DFT results

orthorhombic GeSi₂O₆ (No. 21) / HSEsol / theoretical band gap 6.47 eV
CsCl-type cesium bromide(110), 18.0 Å thick film / DFT-PBEsol / ionization potential 5.23 eV [experiment: CsBr (Pm-3m): ionisation energy = 7.29 eV (photoelectric threshold)]
monoclinic In₃GaAl₂As₆ (No. 6) / PBE+D3 (remark: doubtful: the gap is so narrow that the bands may be inverted) / hole mass (harmonic mean over directions) 0.068 m_e
trigonal magnesium aluminum hydride (MgAl₂H₈) (No. 164) / PBE+D3(BJ) / volume 12.0 Å³/atom
rock salt lead(II) selenide(001), 15.4 Å thick film / DFT-PBE / ionization potential 4.55 eV
tetragonal ordered Mo₀.₅W₀.₅O₃ (No. 99), tungsten-site vanadium, 1 out of 4 / DFT-PBE (remark: doubtful) / net spin moment of the cell 0.110 μB / largest spin moment on one atom 0.012 μB
Cd4SeTe3 (Cm), (010) surface, 6.9 Å film / HSE06@PBE / theoretical band gap 2.32 eV
ordered AlSe₀.₅S₀.₅, sulfur-site arsenic (As_{S}) in a sheet, 1 out of 8 / DFT (LDA) / ionization potential 5.55 eV
trigonal ordered In₀.₅Al₀.₅N (No. 156), aluminum-site magnesium (Mg_{Al}), 1 out of 9 / MACE-MPA-0+D3(BJ) (machine-learned potential) / substitution energy 1.56 eV
monoclinic ordered Hf₀.₆Zr₀.₄N (No. 12), neutral zirconium-site vacancy (V_{Zr}), vs. pure elements, 30 atoms/cell / revPBE (remark: doubtful: it includes the strain energy of another functional's geometry) / formation energy 2.31 eV
tetragonal yttrium oxychloride (YOCl) (No. 129), (101)-oriented surface, 6.6 Å thick film / DFT-PBE / ionization potential 6.44 eV
monoclinic ordered In₀.₇₅Ga₀.₂₅Se₀.₇₅S₀.₂₅ (No. 6), nanosheet, 1L / DFT (LDA) / electron effective mass 0.18 m_e